Simulation summary

DFT (r2SCAN) predicts that Sc on Hf's site next to Si on Hf's site in HfO2 in Pca21 (in its lowest form at each charge) (remark: not checked against measurements) has a relaxation volume in charge state -1 with the Fermi level at the valence band maximum of -1.8 Å^3, a ΔV_rel (q = -1, EF = EC) of -3.5 Å^3, a gradient of formation energy against tensile biaxial strain, (001) plane, charge -1, p-type limit (EF at VBM) of 58 meV/% and a strain derivative of the defect formation energy under uniaxial tension along [100], charge state -1, Fermi level at the VBM of 27 meV/%.